r2SCAN predicts that La2Ni2SiAs in P-6m2 has a resistivity ρ at 300 K of 37 micro-ohm cm.
EAM (force field) gives AlZr3Ti2 in P4/mmm a volume of 21 Å³/atom.
HSE06 predicts that Ti2Cu3Ag in P-6m2 has a near-Fermi-level density of states (DOS, window half-width ≈ 0.4 eV) of 0.572 states/eV per atom, a Voigt–Reuss–Hill shear modulus of 50.21 GPa, a VRH-averaged elastic modulus E of 133.3 GPa, a highest Gamma-point phonon wavenumber of the calculated cell of 239.4 cm^-1, an enthalpy of mixing ΔH_mix from the P6/mmm end members TiCu2 and TiAg2 of 30.54 meV atom⁻¹ and a Poisson's ratio from the Hill-averaged bulk and shear moduli of 0.328.
HSE06 predicts that Sr2PdAl3 in P-6m2 has an elastic stiffness constant C33 of 37.35 GPa, an elastic stiffness constant C44 of 26.49 GPa, a highest Gamma-point phonon wavenumber of the calculated cell of 355.7 cm^-1, a Poisson's ratio from the Hill-averaged bulk and shear moduli of 0.316, a longitudinal acoustic velocity (polycrystalline average) of 4.219 km/s and a transverse acoustic velocity vT in polycrystalline form of 2.190 km/s.
BLYP+D3(BJ) predicts that c-boron nitride (-1% equibiaxial strain in (111)) has a ΔE vs. the undeformed cell of 3.967 meV atom⁻¹ and an average in-plane stress (tensile positive) of -10.71 GPa.
r2SCAN gives MgZnO2 in P4/mmm (at 10 GPa) a dilatation ΔV/V of -4.897 %.
MACE-MPA-0 (machine-learned potential) gives Rh4Fe in I4/m (remark: not the ground state) a volume of 14 Å³/atom.
r2SCAN gives AgAl4 in R-3m (+1% axial strain in the [11-20] direction) a cell length c of 33.85 Å, a volumetric mass density of 4.402 g/cm^3, an average distance from each atom to its closest neighbor of 2.799 Å, a shortest Ag–X distance (X in the first shell) of 2.807 Å, a maximum first-shell Ag–neighbour separation r_max of 2.902 Å and an average Poisson strain of -0.230 %.
optB88-vdW predicts that CaLuSeS in R3m has a volume of 23 Å³/atom.
r²SCAN+D3(BJ) predicts that ordered CaGe0.5Si0.5N2 in I-4 has an electron effective mass of 0.37 mₑ.
PET-OMat-S (machine-learned potential) gives LaPt3Al2 in P6/mmm a highest Gamma-point phonon wavenumber of the calculated cell of 397.5 cm^-1.
PBEsol+DMFT gives Sr2NbO4 in I4/mmm (+2% uniaxial strain along [110]) a largest lasting magnetic moment of any d shell in the paramagnetic regime of 0.370 Bohr magnetons, an instantaneous d-shell moment (maximum over sites) of 1.492 Bohr magnetons and a mass enhancement m*/m of 1.400.